DFT results

η-Ta$_{2}$N$_{3}$(100) slab | RPBE | E$_{ad}$ of O using RPBE: 0.092 eV
KPrSe2 (R-3m) | r2SCAN+rVV10 | density ρ: 4.52 g/cc | signed distance to the hull of all other phases (positive above): -153 meV per atom
Sr2Mg12Pt7 (P-6), (21-31) surface | r²SCAN | surface energy per unit area: 1.05 J/m2
ScCeSi (I4/mmm) | r2SCAN+rVV10 | magnetization M: 0.68 μB per atom
La2Cu2O5 (Pbam), (010) surface | r²SCAN (remark: on (010), next to Cu, La and O) | r2SCAN activation energy for dissociation of adsorbed H$_{2}$: 0.81 eV | r2SCAN H$_{2}$(g) dissociative chemisorption barrier: 0.71 eV | transition-state (TS) energy for H$_{2}$ splitting at the r2SCAN level: 0.71 eV
WO$_{3}$ (Pbcm), point defect Sb$_{W}$ | the study of a defect (r2SCAN, along one configuration coordinate) | FWHM of the defect emission band at room temperature: 0.66 eV | Huang–Rhys parameter S of the defect center: 20.4
PdMn$_{5}$S$_{8}$ (C2/m) | r²SCAN | density ρ: 4.05 g/cc | signed distance to the hull of all other phases (positive above): 54 meV per atom | cohesive energy: 3.96 eV/atom | electronic DOS g(E$_{F}$): 0.32 per eV per atom
Zn$_{4}$Rh$_{3}$Ni (P4/mmm) | RPBE | E$_{ad}$ of H using RPBE: -0.50 eV | *OH adsorption energy ΔE from RPBE: 0.20 eV | E$_{ads}$(H) − E$_{ads}$(OH) (RPBE): -0.69 eV